First-principles data

- In0.3125Al0.625Ga0.0625As0.25P0.75–In0.125Al0.1875Ga0.6875As heterointerface, strained to GaAs (001): HSE06 with spin–orbit coupling CBO (In0.125Al0.1875Ga0.6875As − In0.3125Al0.625Ga0.0625As0.25P0.75) -0.0586 eV, VBO (In0.3125Al0.625Ga0.0625As0.25P0.75 − In0.125Al0.1875Ga0.6875As) -0.633 eV, computed bandgap of In0.3125Al0.625Ga0.0625As0.25P0.75 2.08 eV, computed bandgap of In0.125Al0.1875Ga0.6875As 1.38 eV
- ZnTe(111)B [F-43m] with a Ta2Si(112) [I4/mcm] overlayer, fit 2: r²SCAN+rVV10 (remark: this method failed a lab check: work of separation) ideal work of separation (W_sep) 1.93 J/m^2
- Ta(110) [Im-3m] with a TaN(10-11) [P-62m] overlayer, fit 2: r²SCAN+rVV10 ideal work of separation (W_sep) 4.42 J/m^2, shortest film–substrate distance 1.96 Å, contact potential Vc -0.774 eV
- InP(001) covered by Ni: r²SCAN with HSE06 band edges (remark: this method failed a lab check: a barrier's change between two contacts on one III–V crystal; this method failed a lab check: a barrier's change between two nitrides or other such compounds on Si or Ge) n-type barrier height 0.309 eV, p-type barrier height 1.03 eV; vs experimental value: Ni on InP: Schottky barrier for electrons 0.32 eV (single crystal, (110) face, n-type, clean UHV-cleaved surface, I-V), Schottky barrier for holes 0.9 eV ((100) face, 300 K, p-type, chemically etched surface, I-V)
- Ba3 O8 Ta2 (#166): r2SCAN meta-GGA modulus of elasticity in shear 28 GPa, elastic modulus 74 GPa
- TaNi3(001) [Pmmn]/Ge2Sb2Te5(0001) [P-3m1] Schottky contact: r²SCAN+rVV10 with HSE06 band edges (remark: this method failed a lab check: a barrier's change between two metals on one substrate) n-type barrier height 0.116 eV, p-type barrier height 0.217 eV
- Hf2Te(001) [C2/m] with an In(110) [I4/mmm] overlayer: r²SCAN+rVV10 ideal work of separation (W_sep) 1.06 J/m^2, shortest film–substrate distance 3.02 Å, contact potential Vc 0.722 eV
- Cmc21 BaZnF4(010) on P2/c ScTaO4(110): r²SCAN+rVV10 with HSE06 band edges VBO (BaZnF4 − ScTaO4) -1.60 eV, CBO (BaZnF4 − ScTaO4) -0.222 eV
- BaS(100) [Fm-3m]/Ba5Sb4(001) [Cmce] heterojunction: r²SCAN+rVV10 with HSE06 band edges VBO (BaS − Ba5Sb4) -2.18 eV, CBO (BaS − Ba5Sb4) 0.172 eV
- BaSnO3(100) [Pm-3m] with a PtGeSe(010) [Pca21] overlayer: r²SCAN+rVV10 ideal work of separation (W_sep) 0.632 J/m^2, shortest film–substrate distance 2.82 Å, interface dipole (ID) -0.750 eV
- P63/mmc AlTi4N3(0001) on Pca21 ZrO2(100), fit 4: r²SCAN+rVV10 with HSE06 band edges (remark: this method failed a lab check: a barrier's change between two metals on one substrate) n-type barrier height 0.887 eV, p-type barrier height 4.61 eV
- BiInO3(100) [Pna21] with a Nb(110) [Im-3m] overlayer: r²SCAN+rVV10 (remark: this method failed a lab check: work of separation) ideal work of separation (W_sep) 3.59 J/m^2
- ZrS3 monolayer supported on Cu(100): r²SCAN+rVV10 (remark: the sheet didn't stay whole) unrelaxed work of separation W_sep 2.20 J/m^2, interfacial spacing 2.14 Å, contact work function 4.65 eV, vacuum level shift on adding the 2D layer 0.340 eV
- TaN(100) [Fm-3m] with a Pd(100) [Fm-3m] overlayer: r²SCAN+rVV10 ideal work of separation (W_sep) 3.61 J/m^2, shortest film–substrate distance 2.34 Å, contact potential Vc 2.13 eV
- InAs–InxAl1−xP (x = 0.75) heterointerface, strained to AlAs0.5Sb0.5 (001): HSE06 with spin–orbit coupling CBO (In0.75Al0.25P − InAs) 0.793 eV, VBO (InAs − In0.75Al0.25P) 0.577 eV, computed bandgap of InAs 0.325 eV, computed bandgap of In0.75Al0.25P 1.70 eV
- Pd(110) [Fm-3m]/BeS(110) [F-43m] Schottky contact: r²SCAN+rVV10 with HSE06 band edges (remark: this method failed a lab check: a barrier's change between two metals on one substrate) n-type barrier height 1.89 eV, p-type barrier height 2.19 eV
- SnO2(100) [P42/mnm] with a CsICl2(10-11) [R-3m] overlayer: r²SCAN+rVV10 ideal work of separation (W_sep) 0.411 J/m^2, shortest film–substrate distance 2.15 Å, interface dipole (ID) 0.448 eV
- XeF2(101) [I4/mmm]/MoTe2(0001) [P63/mmc] heterojunction: r²SCAN+rVV10 with HSE06 band edges VBO (XeF2 − MoTe2) -3.08 eV, CBO (XeF2 − MoTe2) -0.406 eV
- Mg(0001) [P63/mmc]/Fe2O3(01-12) [R-3c] Schottky contact, fit 3: r²SCAN+rVV10 with HSE06 band edges (remark: this method failed a lab check: a barrier's change between two metals on one substrate) n-type barrier height 1.04 eV, p-type barrier height 2.40 eV
- Y2GeO5(10-1) [C2/c]/P(010) [Cmce] heterojunction, fit 2: r²SCAN+rVV10 with HSE06 band edges VBO (Y2GeO5 − P) -2.56 eV, CBO (Y2GeO5 − P) 2.91 eV
- Pm-3n Nb3Au(100) on Fm-3m Cu(100): r²SCAN+rVV10 ideal work of separation (W_sep) 3.83 J/m^2, shortest film–substrate distance 2.52 Å, contact potential Vc 0.0761 eV
- V(110)/AlF3(01−12): r²SCAN+rVV10 interfacial separation 1.42 Å
- TaO2(100) [P42/mnm] with a PtSn2(111) [Fm-3m] overlayer: r²SCAN+rVV10 ideal work of separation (W_sep) 0.637 J/m^2, shortest film–substrate distance 2.30 Å, contact potential Vc -0.273 eV
- Gd2BiO2(001) [I4/mmm]/PbS(100) [Fm-3m] Schottky contact: r²SCAN+rVV10 with HSE06 band edges (remark: this method failed a lab check: a barrier's change between two metals on one substrate; 4f levels left out) p-type barrier height 0.491 eV
- P63/mmc Zn(10-10) on Pnma YScO3(110): r²SCAN+rVV10 (remark: this method failed a lab check: work of separation) ideal work of separation (W_sep) 1.10 J/m^2
- ordered Mg0.5Zn0.5S (#115): HSE06 with spin-orbit coupling where it matters, over all directions effective mass of electrons 0.24 m0
- Pna21 MgGeN2(010) on R-3c Fe2O3(01-12): r²SCAN+rVV10 with HSE06 band edges VBO (MgGeN2 − Fe2O3) -0.0857 eV, CBO (MgGeN2 − Fe2O3) 0.637 eV
- NbBO4(100) [I41/amd] with a CoSi2(111) [Fm-3m] overlayer: r²SCAN+rVV10 (remark: this method failed a lab check: work of separation) ideal work of separation (W_sep) 1.41 J/m^2
- La2SiO5(100) [P21/c] with a Ra(100) [Im-3m] overlayer: r²SCAN+rVV10 shortest film–substrate distance 2.88 Å, interface dipole (ID) 1.23 eV
- PbSe(100) [Fm-3m] with a Cu2GeTe3(010) [Imm2] overlayer, fit 3: r²SCAN+rVV10 (remark: this method failed a lab check: work of separation) ideal work of separation (W_sep) 0.339 J/m^2
- Zr3Al3C5(0001) [P63/mmc] with a Na(111) [Im-3m] overlayer: r²SCAN+rVV10 ideal work of separation (W_sep) 1.21 J/m^2, shortest film–substrate distance 2.74 Å, contact potential Vc -1.82 eV
- BaAgP(10-10) [P63/mmc] with a Ta(100) [Im-3m] overlayer: r²SCAN+rVV10 shortest film–substrate distance 2.65 Å, interface dipole (ID) 0.784 eV